Computed values

- reaction Ni(EtCp)2(g) + Al(CH3)3(g) → NiAl(s) + 2 cyclo[C(CHCH3)CHCHCHCH](g) + 3/8 CH3CCH(g) + H2(g) + 15/8 CH4(g): rev-vdW-DF2 (remark: this method missed its lab check, putting depositions too far uphill) E_elec(products) − E_elec(reactants) -0.08 eV, free energy of reaction, ΔGr, at 200 °C and a partial pressure of 1 bar for each gas -2.23 eV, free energy of reaction, ΔGr, at 300 °C and a partial pressure of 1 bar for each gas -2.61 eV, free energy of reaction, ΔGr, at 400 °C and a partial pressure of 1 bar for each gas -3.00 eV
- reaction WF6(g) + 7/2 SiH4(g) → WSi2(s) + 3/2 SiF4(g) + 7 H2(g): RPBE//rev-vdW-DF2 (remark: this method missed its lab check, putting depositions too far uphill) E_elec(products) − E_elec(reactants) -5.39 eV, free energy of reaction, ΔGr, at 200 °C and a partial pressure of 1 bar for each gas -7.46 eV, free energy of reaction, ΔGr, at 300 °C and a partial pressure of 1 bar for each gas -7.85 eV, free energy of reaction, ΔGr, at 400 °C and a partial pressure of 1 bar for each gas -8.25 eV